First-principles data

| crystal | space group | method | result |
|---|---|---|---|
| MgNi6Sb | Pmm2, #25 | r2SCAN | nearest-neighbour spacing d(Ni–Ni) 2.46 Å; NN Mg–Ni separation 2.58 Å; NN Ni–Sb separation 2.58 Å |
| Sn3GeTe4 | R3m, #160 | r²SCAN+rVV10 | conduction-band density-of-states effective mass 0.39 m₀; Nc at 300 K 6e+18 per cm³; splitting between the lowest and second-lowest conduction bands 0.08 eV; effective mass (holes) 0.097 m₀; DOS effective mass m*_DOS (holes) 0.16 m₀; effective density of states in the valence band at 300 K 1.6e+18 per cm³ |
| Sr2LaPaN4 | P2/m, #10 | r²SCAN shifted to the HSE06 gap | computed excess of the optical onset over the energy gap 0.31 eV; direct absorption edge (α = 10 μm⁻¹) 2.65 eV; coefficient of direct absorption for 589 nm light 1.7 per μm; ideal solar cell efficiency for a 0.5 μm thick absorber with direct absorption only 18.8 % |
| Ti5TaOs4 | P4/mmm, #123 | r2SCAN | Ti-3d N(EF) per eV per Ti atom 0.46; Ta-5d N(EF) per eV per Ta atom 0.72; Os-5d N(EF) per eV per Os atom 0.097 |
| C3H11NO7P2Zn | P-1, #2 | r2SCAN | non-SOC r2SCAN band gap 5.67 eV |
| Sc4InS2 | Cmcm | r2SCAN | reflectivity (450 nm) 40 %; reflectivity (550 nm) 49 %; reflectivity (633 nm) 50 %; reflectivity (650 nm) 50 % |
| ScTiPt6 | P4/mmm, #123 | r2SCAN | bulk modulus K 238 GPa |
| La4GeAsS2 | P2/m, #10 | r²SCAN+rVV10 | reflectivity (450 nm) 30 %; reflectivity (550 nm) 27 %; reflectivity (633 nm) 27 %; reflectivity (650 nm) 28 % |